Q: What does r2SCAN give for Tc2Th in P6_3/mmc, hexagonal?
A: The bulk modulus B_0 is 171 GPa.

Q: What does r2SCAN give for Sn2Ga4PtCs in P4/mmm, tetragonal?
A: The bulk modulus B_0 is 32 GPa.